Calculated properties

* Cl-covered Si(111), reaction SiH4(g) + Cl* → H* + SiH3Cl(g) (exchange with a surface group; the two bonds swap partners) at a surface Si atom, cell cross-section 1.15 nm² parallel to the surface: r2SCAN+rVV10 (remark: not checked against measurements) activation barrier (from the adsorbed state) 2.08 eV, transition-state energy (relative to the separated reactants) 1.94 eV, reverse barrier (from the adsorbed products) 2.20 eV, overall barrier (largest rise from any state to a later one, desorption included) 2.08 eV
* MeSH adsorbed on TiN(111), with a full layer of O in the places of the next N, and H on one O in three, not dissociated, surface concentration 1.08E14 cm-2: rev-vdW-DF2 (remark: not checked against measurements; an idealized termination) adsorption energy (negative if bound) -0.56 eV
* (Ca, Ti)-codoped w-GaN with Ca on 8.33% and Ti on 8.33% of cation sites, (0001)-oriented film at -2% biaxial strain, single Ga40Ca4Ti4N48 special quasirandom structure: r2SCAN+rVV10 mean Born effective charge of Ga (perpendicular to c) 2.66 e, mean Born effective charge of Ga (along c) 2.81 e, mean Born effective charge of Ca (perpendicular to c) 2.22 e, mean Born effective charge of Ca (along c) 2.42 e, mean Born effective charge of Ti (perpendicular to c) 3.58 e, mean Born effective charge of Ti (along c) 3.99 e
* boron nitride (P6_3/mmc), layered hexagonal structure, in tension along [0001], other stresses relaxed: r2SCAN+rVV10 (remark: on a k-mesh that may miss the band edges) calculated band gap (at 0% tensile strain) 4.77 eV, calculated band gap (at 1% tensile strain) 4.79 eV, calculated band gap (at 2.5% tensile strain) 4.82 eV, calculated band gap (at 5% tensile strain) 4.87 eV, calculated band gap (at 7.5% tensile strain) 4.90 eV, calculated band gap (at 10% tensile strain) 4.94 eV